First-principles data

| Formula | Case | Functional | Remark | Dopant or impurity segregation energy, bulk Mo substitutional site as zero (negative if trapped) [eV] |
|---|---|---|---|---|
| P at the Σ13 (510)[001] symmetric tilt grain boundary in bcc Mo | most stable interstitial site, one solute atom per 0.76 nm² | DFT (r2SCAN) | this method missed its lab check | -2.47 |